## ordered In0.5Ga0.5S0.75Se0.25 (Cm, No. 8)
HISS results
calculated band gap Eg: 2.24 eV

## InGa3Al2N6 (Pmm2, No. 25)
PET-OMAD-S (machine-learned potential) results
B0: 175 GPa

## ScAgCuSn (F-43m)
HSE06 results
lowest optical phonon frequency at Γ (imaginary shown as negative): 106.3 cm-1

## low-pressure Mg3BN3, +0.75% (0001) biaxial strain
r2SCAN+rVV10 results
E_strain: 0.879 meV/atom
half-trace of the in-plane stress tensor (compression negative): 1.709 GPa

## SrNa2SiTe4 (I222, No. 23), at the lattice parameters of SrAg2SiTe4
r2SCAN results
remark: without LO-TO splitting
maximum zone-center phonon frequency (no LO-TO splitting): 370 cm-1

## Na2HgGeSSe3 (Cm)
HSE12 results
calculated band gap Eg: 1.72 eV

## CuBiTe (Pmn21, No. 31)
HSE06 results
remark: doubtful
electronic DOS in a window of about ±0.2 eV centered on the Fermi energy: 0.283 states/eV per atom

## Al4P2AsSb (I-42m)
PET-OMAD-S (machine-learned potential) results
remark: without LO-TO splitting
maximum zone-center phonon frequency (no LO-TO splitting): 395 cm-1